Computed values

NiBiTe (P3m1), phosphorus atom occupying a bismuth lattice site ($\mathrm{P_{Bi}}$), sublattice concentration 1/9 by PBEsol → substitutional energy 0.2 eV
trinickel silicide (Pm-3m), iridium atom occupying a silicon lattice site ($\mathrm{Ir_{Si}}$), sublattice concentration 1/8 by MACE-MPA-0 (machine-learned potential) → substitutional energy 2.3 eV
Chevrel-phase Mo$_{3}$Te$_{4}$, hafnium atom occupying a molybdenum lattice site ($\mathrm{Hf_{Mo}}$), sublattice concentration 1/12 by r2SCAN+rVV10+SOC (remark: doubtful: it includes the strain energy of another functional's geometry) → substitutional energy -0.6 eV
Sr$_{2}$Ag$_{3}$Zn$_{4}$Sn (C222) by HISS → N(E) within ~0.4 eV of E$_{F}$ 0.376 states/eV per atom
IrAsTe (P213) by HISS → calculated widest band gap in the vicinity of the Fermi level 1.764 eV, calculated gap between the highest occupied and lowest unoccupied levels 1.764 eV
(010)-oriented MgVO$_{3}$ surface (Cmcm), 20.3 Å thick film by HSE06 → calculated band gap 3.6 eV
LaAu2In (P63/mmc) by BEEF-vdW → N(E) within ~0.2 eV of E$_{F}$ 0.671 states/eV per atom
(100)-oriented Ca$_{2}$Pd$_{6}$Sb surface (C2/m), 19.0 Å thick film by r2SCAN+rVV10 → work function φ 3.9 eV
Mg6SSe5 (C2/m) by GAM → formation enthalpy -0.7 eV per atom
(100)-oriented Zn$_{5}$S$_{3}$Se$_{2}$ surface (Imm2), 7.7 Å thick film by r²SCAN → average nearest-neighbour interatomic distance 2.305 Å, height difference between the highest and lowest nuclei in the film 6.392 Å, minimum atomic pair distance r$_{min}$ 2.256 Å
chalcopyrite AISe, tin atom occupying an indium lattice site ($\mathrm{Sn_{In}}$), sublattice concentration 1/8 by LDA → calculated gap between the highest occupied and lowest unoccupied levels 0.000 eV
(11-20)-oriented Zn$_{2}$WMoN$_{4}$ surface (P-6m2), 5.8 Å thick film by TM (remark: doubtful: it includes the strain energy of another functional's geometry) → surface energy γ 2.9 J/m^2
Mn$_{3}$Pt$_{2}$Ni$_{5}$ (Pmmm) by MACE-MPA-0 (machine-learned potential) (remark: doubtful: it relaxed to a cell whose proportions differ from the given one's by over 8%) → polycrystalline shear modulus in the Voigt-Reuss-Hill approximation 69.70 GPa, Hill Young's modulus E$_{H}$ 182.4 GPa, Poisson's ratio (Voigt–Reuss–Hill average) 0.309, longitudinal sound speed in the polycrystalline material 4.776 km s⁻¹, S-wave velocity of the polycrystalline material 2.512 km s⁻¹, Debye temperature Θ$_{D}$ from the average sound velocity 357.9 K
AgCd2AlTe4 (I-42m) by r²SCAN → calculated widest band gap in the vicinity of the Fermi level 1.388 eV, calculated gap between the highest occupied and lowest unoccupied levels 1.388 eV
Sr$_{2}$AgPdNi$_{2}$Au$_{6}$ (C2) by r²SCAN → formation enthalpy -0.4 eV per atom
Pb$_{2}$Sn$_{4}$S$_{3}$Se$_{3}$ (P2/m) by PET-OMat-S (machine-learned potential) → polycrystalline shear modulus in the Voigt-Reuss-Hill approximation 23.61 GPa, Hill Young's modulus E$_{H}$ 60.96 GPa, Poisson's ratio (Voigt–Reuss–Hill average) 0.291, longitudinal sound speed in the polycrystalline material 3.580 km s⁻¹, S-wave velocity of the polycrystalline material 1.944 km s⁻¹, Debye temperature Θ$_{D}$ from the average sound velocity 215.1 K